First-principles data

- Sr2ScTaO6 (C2/c): PBE0 theoretical E_g (direct) 5.790 eV
- MoWO6 (Amm2), +0.8% biaxial strain in the (001) plane: HSE06@PBE theoretical E_g (direct) 2.952 eV
- KLiH2Se2 (P-4m2): GW (G₀W₀@PBE) theoretical E_g (direct) 4.324 eV
- Ge2SeTe (Cm), +1.5% uniaxial strain along [010], other dimensions held: HSE06@PBE theoretical E_g (direct) 0.979 eV